1. cubic perovskite BaNbO₃: GGA-PBEsol mean density of states in a window of roughly ±0.4 eV centred on EF 0.245 states/eV per atom